{"compound": "La2S2Te", "space_group": "P-3m1", "method": "DFT-PBE", "remark": "without LO-TO splitting", "maximum zone-center phonon frequency (no LO-TO splitting) [1/cm]": 242}
{"compound": "K2ClBr", "space_group": "R-3m", "method": "vdW-DF2", "frequency of the lowest Γ-point optical mode (negative values denote imaginary frequencies) [1/cm]": 90.54}